crystal & space group & case & method & remark & formation energy [eV] \\
\hline
Fe$_3$Co$_3$Ga$_2$ & Pmmm, orthorhombic & neutral antisite Ga on the Fe sublattice (next to 6 Co and 2 Fe), 32-atom cell, μ$_i$ = μ$_i$(pure element) & PET-OMat-S (machine-learned potential) & - & -0.36 \\
NbWS3Se & P3m1 & neutral S vacancy (site 1 of 6), 48-atom cell, from the pure elements & DFT-LDA & doubtful: it includes the strain energy of another functional's geometry & 4.29 \\
MnFePt$_2$Ni$_{12}$ & P4/mmm, tetragonal & neutral H in an interstitial position, 32-atom cell, μ$_i$ = μ$_i$(pure element) & MACE-MPA-0 (machine-learned potential) & - & -0.09 \\
Pt$_5$Ag$_6$ & Cm, monoclinic & neutral Ag-site vacancy (site 1 of 6), Ag-rich limit, 33-atom supercell & PET-OMat-S (machine-learned potential) & - & 0.82 \\
ScHfCuGa & F$\bar{4}$3m, cubic & neutral Hf-site vacancy, 32-atom cell, μ$_i$ = μ$_i$(pure element) & TM & doubtful: it includes the strain energy of another functional's geometry & 1.81 \\
Mg$_6$ZnAl & P$\bar{6}$m2, hexagonal & neutral Al-site vacancy, 48-atom cell, μ$_i$ = μ$_i$(pure element) & DFT-LDA & - & 0.64 \\
yttrium niobate & P2/c, monoclinic & neutral antisite Nb on the Y sublattice, 24-atom cell, μ$_i$ = μ$_i$(pure element) & r2SCAN+rVV10 & - & 5.30 \\
Sr$_3$Ni$_3$Ga$_4$ & R3m, rhombohedral & neutral O in an interstitial position, 30-atom cell, μ$_i$ = μ$_i$(pure element) & SCAN+rVV10 & doubtful: it includes the strain energy of another functional's geometry & -3.93 \\
HfGaAl2 & I4/mmm & neutral Hf vacancy, 36-atom cell, from the pure elements & DFT (PBEsol) & - & 3.01 \\
Cd3Hg2S4Te & Imm2 & neutral Te-on-Hg antisite (next to 4 S), 30-atom cell, from the pure elements & DFT (PBEsol) & - & 2.22 \\
NbMo7 & R-3m & neutral Nb-on-Mo antisite (site 1 of 3), 32-atom cell, Nb-rich & vdW-DF-C09 & doubtful: it includes the strain energy of another functional's geometry & -0.41 \\
lead palladium oxide & Imma, orthorhombic & neutral Pd-site vacancy, 32-atom cell, μ$_i$ = μ$_i$(pure element) & SevenNet-0 (machine-learned potential) & - & 1.20 \\